Calculated properties

1. H|Si4|Cl at −2% strain with 19.7×10¹² holes per cm²: Quantum ESPRESSO (PBE, charged gate) gate voltage -1.47 V, capacitance-equivalent thickness 1.76 nm
2. CN|Si1Ge1Si1|F at −2.1% strain with 17.8×10¹² electrons per cm²: our DFT code (LDA, charged gate) gate voltage -2.01 V, capacitance-equivalent thickness 1.69 nm
3. H|Ge1Si1|H at −0.48% strain with 6×10¹² electrons per cm²: our DFT code (LDA, rigid bands) gate voltage 1.38 V, capacitance-equivalent thickness 1.72 nm
4. 1% tensile-strained H/Ge3/H film with a sheet hole concentration of 16.5×10¹² cm⁻²: our DFT code (LDA, rigid bands) gate voltage -1.43 V, capacitance-equivalent thickness 1.72 nm